Calculated properties

a-InGaO (In:Ga = 1:1), O atom (bonded to 3 Ga; 2.45 Å from the defect) at interstitial H (charge -1; as H on metal; nearest metals Ga at 1.7 Å, In at 1.8 Å, Ga at 2.7 Å, In at 3.1 Å and Ga at 3.3 Å) by r²SCAN (remark: such values missed their lab check; a learned potential made the glass; usually not the lowest form at this charge; includes a lasting rearrangement of the glass) -> ¹⁷O QCC (C_Q) 4.94 MHz, asymmetry parameter of the nuclear quadrupole interaction 0.40
a-GaZnO (Ga:Zn = 1:5), O atom (bonded to 1 Ga and 2 Zn at 1.87 to 2.00 Å), no defects, quench #5 by r2SCAN with semicore states (remark: such values missed their lab check; a learned potential made the glass) -> ¹⁷O QCC (C_Q) 5.05 MHz
Ti5Si3 (P63/mcm), dissolved Mg, rich limits set by the pure elements or spontaneous vacancies, ignoring other compounds by optB86b-vdW on r2SCAN geometries (remark: the same calculation in r2SCAN missed its lab check; this route is in doubt) -> equilibrium activation energy Q for diffusion via Ti vacancies in the Ti-rich limit, measured from its lowest-energy site 5.42 eV, equilibrium activation energy Q for diffusion via Ti vacancies in the Si-rich limit, measured from its lowest-energy site 4.18 eV
the reaction SiH3Cl* → SiH3* + Cl* on Si-terminated C54-TiSi2(111) precovered with 1.7 C6H6 per nm², 1.82 nm² cell by rev-vdW-DF2 (remark: not checked against measurements; a pose with a barely broken bond is lower; an adsorbed state may be short-lived) -> reaction energy E_rxn, non-interacting separate adsorbates -0.27 eV
isolated Ti adatom at the A-type step (square microfacet) of Os(0001) by r2SCAN+rVV10 -> step-foot site energy referenced to the terrace -1.276 eV
Hf(MeCp)2(NH3) adsorbed on Hf/N-terminated HfN(100) by rev-vdW-DF2 (remark: this method missed its lab check; some starts fell apart, so it may be short-lived) -> formation energy referenced to solid Hf and gas-phase CH4, NH3 and H2 9.99 eV
Ta4N5 (I4/m), W_Ta, chemical potentials bounded by the elemental phases or spontaneous vacancy formation, competing compounds not considered by RPBE on r2SCAN geometries (remark: not checked against measurements) -> solution energy of W under Ta-rich conditions, relative to bulk W 2.09 eV, solution energy of W under N-rich conditions, relative to bulk W 0.32 eV
migration of the B atom deeper into Rh at its (110) surface, B coverage 1.6 atoms/nm², from the most stable surface site to the most stable subsurface site up to 2.15 Å deep by r2SCAN+rVV10 + harmonic transition-state theory on rescaled rev-vdW-DF2 geometries and vibrations (remark: not checked against measurements) -> log₁₀ k (T = 200 °C, k in s⁻¹) 5.7, log₁₀ k (T = 300 °C, k in s⁻¹) 6.9, log₁₀ k (T = 400 °C, k in s⁻¹) 7.8
amorphous indium gallium zinc oxide with an atomic ratio of In:Ga:Zn = 2:3:1, Zn atom (bonded to 4 O; 3.38 Å from the defect) at an O vacancy holding one H (charge -1; as H on metal; the missing O was bonded to 2 In and 2 Ga; nearest metals In at 1.6 Å, In at 2.1 Å, Ga at 2.2 Å, Ga at 2.3 Å and Zn at 3.4 Å) by LAK on r2SCAN geometries (remark: such values missed their lab check; a learned potential made the glass; metals trap two of the electrons, and in HSE06 such forms are almost never as stable as charge +1) -> ⁶⁷Zn quadrupole coupling constant (C_Q) 25.3 MHz
gaseous SeBr4, name: selenium tetrabromide by binary-encounter-Bethe (BEB) theory on G0W0 levels//ωB97X-D3(BJ) (remark: not checked against measurements) -> total electron ionization cross section at 10 eV 0.0877 Å², total electron ionization cross section at 12 eV 1.78 Å², total electron ionization cross section at 15 eV 5.50 Å², total electron ionization cross section at 20 eV 11.1 Å², total electron ionization cross section at 30 eV 17.6 Å², total electron ionization cross section at 50 eV 21.7 Å²
a-GaZnO (Ga:Zn = 1:2), O atom (bonded to 1 Ga and 2 Zn; 2.56 Å from the defect) at an O vacancy holding one H (charge +1; as H on metal; the missing O was bonded to 1 Ga and 3 Zn; nearest metals Ga at 1.7 Å, Zn at 2.2 Å, Zn at 2.3 Å, Zn at 2.6 Å and Zn at 3.4 Å) by LAK on r2SCAN geometries (remark: such values missed their lab check; a learned potential made the glass) -> ¹⁷O QCC (C_Q) 3.95 MHz
gaseous AlH(NEtMe2), name: (ethyldimethylamine)hydridoaluminium by binary-encounter-Bethe (BEB) theory on G0W0 levels//ωB97X-D3(BJ) (remark: not checked against measurements) -> total electron ionization cross section at 8 eV 0.936 Å², total electron ionization cross section at 10 eV 2.12 Å², total electron ionization cross section at 12 eV 3.29 Å², total electron ionization cross section at 15 eV 5.29 Å², total electron ionization cross section at 20 eV 9.27 Å², total electron ionization cross section at 30 eV 14.7 Å²
a-GaZnO (Ga:Zn = 1:1), Zn atom (neighbours O at 1.95, 1.95 and 2.04 Å; H at 1.59 Å; nearest metal Zn at 2.98 Å; 1.59 Å from the defect) at interstitial H (charge -1; as H on metal; nearest metals Zn at 1.6 Å, Ga at 2.1 Å, Ga at 2.4 Å, Zn at 3.0 Å and Zn at 3.1 Å) by LAK ΔSCF on r2SCAN geometries (remark: not checked against measurements; a learned potential made the glass; usually not the lowest form at this charge; without the cell's charged background, about 0.2 eV higher per unit of positive charge) -> XPS chemical shift ΔE_b of the Zn 2p level relative to its mean in the defect-free film -0.46 eV
gas-phase protolysis Cu(hfac)(vtms) + CH3OH → Cu(CH3O)(vtms) + Hhfac, Hhfac: hexafluoroacetylacetone (enol), hfac: hexafluoroacetylacetonate, vtms: vinyltrimethylsilane, SiC5H12 by r2SCAN-D4//ωB97X-D3(BJ) (remark: the same calculation in ωB97M-V missed its lab check on transition metals' reaction enthalpies) -> H(products) − H(reactants) at 298 K 138.6 kJ mol⁻¹
thermal ALD of W on W(110) from WOCl4, then (CH3)3CNH2, doses: 10 Pa for 2 s then 100 Pa for 10 s, with 5 s purges by a mean-field microkinetic model on r2SCAN+rVV10//rev-vdW-DF2 (worse than guessing on published processes) (remark: this model missed its lab check; no growth of W, with solid W17O47 favoured; that may be false, as this functional puts deposition too far uphill) -> net W growth per cycle at 400 °C 0.00 atoms/nm²
bare β-Ga2O3(010), ordered monolayer of the amine C18H39N (R-NH2 → RNH2*, R = octadecyl) by rev-vdW-DF2 (remark: not checked against measurements; the uncoated surface has a lower, rebuilt form; a small difference, which magnifies errors; at one density or more, includes a rearrangement of the surface) -> energy change per molecule added on taking the packing density from 1.46 to 2.91 per nm² (negative if energy is released) -2.8 eV, energy change per molecule added on taking the packing density from 2.91 to 4.37 per nm² (negative if energy is released) -2.8 eV